Computed values

[r2SCAN] K3PuO4(OH)2·2H2O (space group P21/c): net magnetization = 0.1 μB per atom
[r2SCAN] AgCoCr₄Se₈ (space group #216): net magnetization = 0.6 μB per atom
[r²SCAN+U] CaNi(SO4)2 (space group C2/m): net magnetization = 0.0 μB per atom
[r²SCAN+U] Mn₂SiF₈ (space group #12): net magnetization = 0.0 μB per atom
[r2SCAN] Y₁₂Ni₆Pb (space group #204): net magnetization = 0.1 μB per atom
[r2SCAN] CrNiIr (space group #11): net magnetization = 0.0 μB per atom
[r2SCAN] SrH2BrF8 (space group P-1): net magnetization = 0.0 μB per atom
[r2SCAN] Ti₂RuGa₃ (space group #194): net magnetization = 0.0 μB per atom